Calculated properties

* TaNi4P2 (P42/mnm), (001) face, d_slab = 5.2 Å: PBEsol+DMFT largest persistent d-electron local moment in the paramagnet 0.109 μ_B, maximum equal-time d-shell moment 1.002 μ_B, quasiparticle mass enhancement factor m*/m_b 1.362
* SrTl2O2 (R-3m), sheet, 1 layer: vdW-DF-cx energy of cleavage 0.38 J m-2
* Mg3La4Y (P4/mmm), strontium at the yttrium position (Sr(Y)), substituted fraction x = 1/4: OFR2 (remark: doubtful: it includes the strain energy of another functional's geometry) substitution energy E_sub 0.38 eV
* Li2TlAlSe4 (I-4), neutral lithium vacancy (V(Li)) (site 1 of 2), vs. pure elements, 32 atoms/cell: SOGGA (remark: doubtful: it includes the strain energy of another functional's geometry) energy of formation 3.30 eV
* YAu2 (I4/mmm), indium at the gold position (In(Au)), substituted fraction x = 1/18: r²SCAN+D3(BJ)+SOC (remark: doubtful: it includes the strain energy of another functional's geometry) substitution energy E_sub 0.83 eV
* Y4RuIr (C2/c): optB88-vdW density of electronic states g(E) within roughly 0.4 eV on either side of the Fermi level 0.846 states/eV per atom
* dinickel silicide (Ni2Si) (P-62m), indium at the silicon position (In(Si)) (11-fold site), substituted fraction x = 1/9: HSE (remark: doubtful: it relaxed to a cell whose proportions differ from the given one's by over 8%) density of electronic states g(E) within roughly 0.4 eV on either side of the Fermi level 0.229 states/eV per atom
* Sc3Hf9Al22Ga2 (P1), middle pair: SevenNet-l3i5 (machine-learned potential) (remark: doubtful: the cells may differ in a second way, such as a distortion that only some of them made, so their differences needn't come from the stated change) defect–defect interaction energy (negative if attractive) 0.013 eV
* Sn2PtSe6 (P-31m), sheet, 2 layers: HSE EA 4.51 eV
* hexagonal ZrO (P-62m), In substituting for Zr (6-fold site), 1 in 18: HISS (remark: doubtful: the cell isn't fully relaxed) density of electronic states g(E) within roughly 0.4 eV on either side of the Fermi level 0.162 states/eV per atom
* Ca4Cd3HgGe4 (I-42m): GGA-PBEsol ΔE_f -0.48 eV per atom
* YScCr2O8 (I-4m2), (100) face, d_slab = 6.9 Å: r²SCAN EA 5.25 eV
* PtSSe, phosphorus at the selenium position (P(Se)) (site 3 of 4) in a sheet, substituted fraction x = 1/12: r²SCAN a 3.620 Å, lattice parameter b 12.54 Å, thickness between the outermost atoms 2.875 Å, mean dopant–neighbour distance over the 3 closest atoms 2.323 Å, relative change in area per atom 0.246 %
* Rh3Ni4 (I4/mmm), (001) face, d_slab = 12.2 Å: GGA-PBEsol density of electronic states g(E) within roughly 0.2 eV on either side of the Fermi level 1.776 states/eV per atom, spin polarisation near the Fermi level -28.21 %, largest atomic spin magnetic moment 0.747 μ_B
* YScSi3Ge3 (C2/m): BEEF-vdW density of electronic states g(E) within roughly 0.4 eV on either side of the Fermi level 0.361 states/eV per atom
* ScHfRhZn (F-43m), silver at the rhodium position (Ag(Rh)), substituted fraction x = 1/8: MS-PBEl density of electronic states g(E) within roughly 0.4 eV on either side of the Fermi level 0.652 states/eV per atom
* Ag2MoBr6 (R-3), atomically thin sheet, 2-layer: r²SCAN+rVV10 work function Φ 6.37 eV
* MnFe6Co7 (P2/m): r²SCAN density of electronic states g(E) within roughly 0.4 eV on either side of the Fermi level 0.543 states/eV per atom, spin polarisation near the Fermi level -45.15 %, largest atomic spin magnetic moment 3.219 μ_B
* YSO (Cmce), (110) face, d_slab = 10.2 Å: HSE calculated bandgap 2.76 eV
* Ba2InO3F (P4/nmm), (100) face, d_slab = 6.2 Å: r²SCAN EA 2.33 eV
* Ag3In7Sn2 (P3m1), neutral tin-on-indium antisite (Sn(In)) (site 2 of 7), supercell size: 36 atoms: HSE density of electronic states g(E) within roughly 0.4 eV on either side of the Fermi level 0.341 states/eV per atom
* calcium pyrotantalate (Ca2Ta2O7) (C2/m): HSE calculated bandgap 6.30 eV
* TaCo (P63/mmc), neutral cobalt-on-tantalum antisite (Co(Ta)) (16-fold site), supercell size: 36 atoms: optPBE-vdW density of electronic states g(E) within roughly 0.4 eV on either side of the Fermi level 1.158 states/eV per atom
* LaNiAu2 (Cmcm), (001) surface, 11.2 Å film: HSE density of electronic states g(E) within roughly 0.2 eV on either side of the Fermi level 0.286 states/eV per atom
* Ba4NiPt7P12 (P-1): GGA-PBEsol average distance from Ni to its 4 nearest neighbors 2.210 Å
* PtPd (P-6m2), neutral palladium-on-platinum antisite (Pd(Pt)), supercell size: 36 atoms: r²SCAN average outward displacement of the defect's nearest neighbors -0.001 Å, maximum host-atom displacement 0.005 Å
* Sn2Si3C2Ge3 (I-4m2), (100) face, d_slab = 7.5 Å: GGA-PBEsol mean nearest-neighbor separation 2.229 Å, slab thickness d between the centres of the outermost atoms 8.832 Å, closest atom–atom distance 1.856 Å
* CrMo2CN2 (P-6m2), (11-20) face, d_slab = 4.2 Å: r²SCAN density of electronic states g(E) within roughly 0.2 eV on either side of the Fermi level 0.650 states/eV per atom
* Cd2ZnTe3 (C2), (100) face, d_slab = 20.2 Å: GGA-PBEsol calculated bandgap 1.15 eV
* Hf2TaSSe5, sheet: optB88-vdW work function Φ 5.07 eV
* As9SeS5 (Cm): vdW-DF-C09 (remark: doubtful: it includes the strain energy of another functional's geometry) ΔE_f -0.18 eV per atom
* CsPb2F5 (I4/mmm): HSE a 4.762 Å, c-axis lattice parameter 14.70 Å